DFT results

HgGa₄As₄S [R3m, rhombohedral] by HSE06 -> cell volume per atom 23.4 Å³/atom
Cu₂TeSe₂(11-2) slab [C2/m, monoclinic] by PBEsol -> work function φ 4.92 eV